Computed values

1. Cd$_{5}$BeS$_{5}$Te (#156): PBEsol volume 24.5 Å³ per atom
2. WZr$_{2}$Se$_{3}$Te$_{3}$ (#8), at 4 gigapascals: r2SCAN+rVV10 volume 23.8 Å³ per atom
3. tetragonal Cs2IrCl4IBr (I4mm, #107): MACE-MPA-0 (machine-learned potential) volume 36.2 Å³ per atom
4. Ag$_{2}$SiSe$_{3}$ (#9), at 3 gigapascals: PBEsol volume 21.2 Å³ per atom
5. scandium indium nitride (Sc$_{3}$InN$_{4}$) (#221), (001) biaxial strain, ε = +2%: PET-OMat-S (machine-learned potential) volume 12.3 Å³ per atom
6. Cu$_{8}$Ga intermetallic (#139): HSEsol volume 11.8 Å³ per atom
7. Ge$_{2}$Si$_{5}$C (#156), at 3 gigapascals: GFN1-xTB (tight binding) volume 19.1 Å³ per atom
8. FeCo$_{2}$Sn intermetallic (#123): LDA (remark: doubtful: it relaxed to a cell whose proportions differ from the given one's by over 8%) volume 12.3 Å³ per atom
9. Cd2GeSe4 (C2): r2SCAN volume 27.2 Å³ per atom
10. Ta$_{2}$NbW$_{2}$Mo$_{4}$ intermetallic (#12): PET-OMAD-S (machine-learned potential) volume 16.1 Å³ per atom
11. Sn3Si2 (R-3m), -2% biaxial strain in the (0001) plane: GFN1-xTB (tight binding) volume 28.1 Å³ per atom
12. magnesium vanadium oxide (Mg$_{2}$V$_{3}$O$_{8}$) (#12): MACE-MPA-0 (machine-learned potential) volume 11.1 Å³ per atom